First-principles data

We ran DFT-HSE06 on Ba5Bi5O13 in C2 and found that its calculated E_gap is 0.7 eV.
When Ni2HTeO6 in P1 is calculated with DFT-r2SCAN, the calculated E_gap is 0.7 eV.